DFT results

## tetragonal Zn2ScPd3 in P4/mmm, No. 123
PBEsol results
cell volume per atom: 14.9 Å^3/atom

## rhombohedral BaSrZnGa in R3m, No. 160
r2SCAN results
electronic DOS in a window of about ±0.2 eV centered on the Fermi energy: 0.979 states/eV per atom
mean magnitude of the group velocity on the Fermi surface: 2.489 10⁵ m/s
direction-averaged ω_p: 2.642 eV
ab-plane unscreened plasma frequency: 3.099 eV
bare c-axis plasma frequency ω_p,c: 1.317 eV
ρ_0λ averaged over transport directions: 24.15 10⁻¹⁶ Ω m²

## MgHgTe2 in P3m1
PBEsol results
lowest q = 0 optical phonon frequency ν_opt (minus sign if imaginary): 25.13 cm^-1
average lattice thermal conductivity at 300 K: 2.120 W/mK
in-plane (⊥ c) lattice thermal conductivity at 300 K: 2.327 W/mK
κ_L along the c axis at 300 K: 1.704 W/mK
lattice thermal conductivity (κ_xx + κ_yy + κ_zz)/3 at 300 K with one isotope per element: 2.134 W/mK

## orthorhombic ordered In0.6Al0.4P0.6As0.4 in Imm2, No. 44, (001) biaxial strain, ε = +1%
r2SCAN results
calculated direct gap E_g,dir: 1.250 eV

## cubic ordered LaSb0.25As0.75 in Pm-3m, No. 221
PET-OMAD-S (machine-learned potential) results
cell volume per atom: 30.5 Å^3/atom

## orthorhombic Ba2MgS3 in Immm, No. 71
PBEsol results
lowest q = 0 optical phonon frequency ν_opt (minus sign if imaginary): -149.1 cm^-1

## Ca4Bi2O in I4/mmm, +4.5% shear strain between [100] and [001]
HSE06 results
calculated E_gap: 1.37 eV

## orthorhombic Ge5Si2C in Cmm2, No. 35, under 8 GPa
HSE06 results
remark: without LO-TO splitting
highest-frequency Γ mode without LO–TO splitting: 670 cm^-1

## monoclinic ordered BeSnP1.5Sb0.5 in C2, No. 5
PBEsol results
B_0: 70 GPa

## trigonal Pd3AgCu2 in P-3m1, No. 164, applied [11-20]–[0001] shear of +2.4%
PET-OMat-S (machine-learned potential) results
lowest q = 0 optical phonon frequency ν_opt (minus sign if imaginary): 44.15 cm^-1

## monoclinic ZnAl3 in C2/m, No. 12
PBEsol results
cell volume per atom: 15.8 Å^3/atom

## Li2CdZnSb2 in R3m
rSCAN results
remark: doubtful: it includes the strain energy of another functional's geometry
E_f: -0.44 eV per atom

## orthorhombic TiRuGa in Imma, No. 74
LDA results
remark: doubtful: it includes the strain energy of another functional's geometry
E_f: -0.37 eV per atom

## trigonal LaAl2Si2 in P-3m1, No. 164
PBEsol results
E_f: -0.43 eV per atom

## 10H-SiC in P3m1, No. 156, (10-10) biaxial strain, ε = +1%
PBEsol results
calculated E_gap: 1.75 eV
experiment: unstrained SiC (4H, P63mc): band gap 3.27 eV (indirect, exciton gap)

## cubic VRh2Ga in Fm-3m, No. 225
rSCAN results
magnetic moment: 0.49 μB per atom